## ordered NbAs0.5P0.5 [Imm2, No. 44], uniaxial strain ε = -1% along [100]
DFT (PBE) results
remark: doubtful
density of states within about 0.2 eV of the Fermi level: 0.187 states/eV per atom

## MgIn2As2 (magnesium indium arsenide) [R-3m, No. 166]
PET-MAD-S 1.6 (machine-learned potential) results
shear modulus (Hill average): 25.60 GPa
Young's modulus (Hill average): 66.52 GPa
elastic constant C11: 91.65 GPa
elastic constant C12: 35.12 GPa
elastic constant C13: 34.01 GPa
elastic constant C33: 108.6 GPa

## WMoIrAg [Pmm2]
DFT (PBEsol) results
density: 15.95 g/cm³
mean distance to the nearest neighbour: 2.748 Å
lattice constant a: 2.751 Å
lattice constant b: 4.464 Å
lattice constant c: 4.916 Å
mean distance from the Ag site to its 12 nearest neighbours: 2.777 Å

## SiO2 [I4_1/amd, No. 141]
MACE-MPA-0 (machine-learned potential) results
energy relative to the I4/mmm structure: 256.3 meV/atom

## Ba2ZrSnO6 [P4/mmm], +0.5% uniaxial strain along [100]
rSCAN results
hole mass (harmonic mean over directions): 1.397 m_e
energy relative to the unstrained cell: 0.239 meV/atom
uniaxial stress, positive in tension: 1.326 GPa

## Ti-W-Rh compound TiWRh2 [P4/mmm, No. 123]
PET-OMat-S (machine-learned potential) results
volume: 15 Å³/atom

## TaTiN2 (tantalum titanium nitride) [P4/mmm, No. 123], +2.4% biaxial (001) strain at constant perpendicular cell length
CHGNet 0.3.0 (machine-learned potential) results
lowest optical phonon at the zone centre (negative if imaginary): -98.19 cm⁻¹

## Ta2O5 (tantalum oxide) [Pmmn, No. 59]
DFT (r2SCAN) results
energy relative to the Cm structure: -44.01 meV/atom